Computed values

Compound, Symmetry, Theory, Result
intermetallic Ba3In4Bi4, Immm, r2SCAN+rVV10, wavelength (dip in reflectance) 650 nm; reflectance (dip in reflectance) 51 %
zirconium niobium telluride (ZrNb2Te6), C2/m, r2SCAN+rVV10, shear modulus 24.2 GPa; Young's modulus 57.9 GPa; Poisson ratio 0.20; density 6.85 g/cm³; hydrostatic bulk modulus 30.0 GPa; universal anisotropy index 1.4